Simulation summary

At the DFT-r2SCAN level, the carbon self-interstitial adjacent to the oxygen interstitial in 4H-SiC (4H polytype, charge -1, Cs symmetry, atom: the defect's C, with 1 C, 1 O and 2 Si as neighbours) shows an Einstein frequency along the stiffest axis (all other atoms fixed) of 1003 cm-1, a single-atom vibrational frequency along the axis of intermediate stiffness with all other atoms frozen of 859 cm-1 and an Einstein wavenumber along the softest principal axis (all other atoms fixed) of 817 cm-1.